Simulation summary

Q: What does r²SCAN+rVV10 give for a wurtzite Al<sub>0.67</sub>Sc<sub>0.33</sub>N(0001) film sandwiched between two Pt(111) electrodes under short-circuit boundary conditions (8 cation planes thick, ordered alloy with zigzag chains of the rarer cation, fcc Pt strained to fit the film, abrupt single-domain model, polarized from bottom to top, with one N moved from the film's outermost layer into the electrode at the bottom interface, one per 55 Å², neutral cell, planes counted from the interface that the polarization points away from) (remark: not checked against measurements; an electrode reconstructed)?
A: The local density of states at the Fermi energy in cation plane 7 is 0.010 per eV per cation and the local density of states at the Fermi energy in cation plane 8 is 0.019 per eV per cation.